Calculated properties

Formula; Symmetry; Method; Volume-normalized absorption cross section of a small nanosphere in water (400–700 nm) [μm²/μm³]; Volume-normalized absorption cross section of a small nanosphere in water (700–1350 nm) [μm²/μm³]
NbW3Mo8; Cmmm, orthorhombic; r2SCAN; 9.5; 4.4
MgCu5; C2/m, monoclinic; r2SCAN; 30; 0.96
Sc4Ni13C4; Cmmm; r2SCAN; 17; 5.4
Y2IrCu; Fm-3m, cubic; r2SCAN; 22; 8.6
ZnInGa6; Pmm2, orthorhombic; r2SCAN; 5.6; 5.5
Zr3NiAl2N; Fd-3m, cubic; r2SCAN; 16; 5.2
Sc3PdN; Pm-3m, cubic; r2SCAN; 15; 11
Pt7GaGe2; I4/mmm, tetragonal; r2SCAN; 13; 4.3